Q: What does DFT-r2SCAN give for V4Fe3Co [P4/mmm]?
A: The net magnetic moment is 0.01 μB/atom.

Task: estimate the r2SCAN+U result for Fe1 Mn3 O16 P4 [Cm].
Answer: net magnetic moment 0.00 μB/atom

Q: What does DFT-r2SCAN give for Ce2S5 [P42/nmc]?
A: The net magnetic moment is 0.00 μB/atom.

Q: What does r2SCAN+U give for Ba1 Co1 Lu2 O5 [Pnma]?
A: The net magnetic moment is 0.00 μB/atom.

Q: What does r2SCAN+U give for Br6 Li2 U1 [C2/m]?
A: The net magnetic moment is 0.22 μB/atom.

Task: estimate the DFT-r2SCAN result for Cr1 H1 O2 Sr1 [P4/mmm].
Answer: net magnetic moment 0.00 μB/atom

Task: estimate the DFT-r2SCAN result for Al1 Gd1 H6 [R$\bar{3}$m].
Answer: net magnetic moment 0.00 μB/atom

Task: estimate the DFT-r2SCAN result for Ti2ZnIn [P4/mmm].
Answer: net magnetic moment 0.00 μB/atom

Q: What does r2SCAN+rVV10 give for CsPdI2Br6 [C2]?
A: The net magnetic moment is 0.00 μB/atom.

Task: estimate the DFT-r2SCAN result for Fe5 Ti4 V1 [P4/mmm].
Answer: net magnetic moment 0.27 μB/atom

Q: What does r2SCAN+U+rVV10 give for Br2 Cl1 I1 Ti2 [Pmn2$_{1}$]?
A: The net magnetic moment is 0.00 μB/atom.

Q: What does r2SCAN+U give for Na2NiAlF7 [Imma]?
A: The net magnetic moment is 0.00 μB/atom.
Experiment gives it a saturation moment per atom of 0.0136 μB (spontaneous moment, extrapolated to 0 K, magnetisation).